DFT results

DFT-LDA gives BaPt3Cu2 (P6/mmm) a formation energy from the elements of -0.49 eV/atom.
r²SCAN gives NaBa5Ir4O18 (P1) an average volume per atom of 14.5 Å3/atom.
r²SCAN predicts that a (210) slab of CaCu9Si2 (I41/amd) has an Ead (intact H2, r2SCAN) of -0.12 eV.
r²SCAN gives RuIrO4 (Cmmm) a maximum local moment m_max of 0.50 μB, a saturation magnetic polarisation Js of 0.00 T, a magnitude of the spin polarisation P at the Fermi energy of 0.00 % and an energy by which FM order is favored over the best competing order of -16 meV per magnetic atom.
r²SCAN gives a (221) slab of cubic perovskite YRh3B an E_vac − EF of 4.11 eV.
HSE gives RaSrTi2O6 (P4/mmm) an electron complexity factor (HSE06) of 4, a minimum eigenvalue of the electron effective mass tensor at the HSE06 level of 0.72 m₀, a HSE06 electron effective mass along the heaviest direction of 0.74 m₀, a min[E_CB2(k) − E_CB1(k)] for k near the CBM (HSE06) of 0.00 eV, an assured electron complexity factor (HSE06) of 4 and an assured electron density-of-states effective mass (HSE06) of 1.84 m₀.
QSGW gives Zn2SnGeP4 (I-4) a calculated bandgap of 2.22 eV.
r2SCAN+rVV10 predicts that a neutral vacant S site in CuGaTeS (Cc) (S-rich limit) has a defect formation energy of 2.89 eV.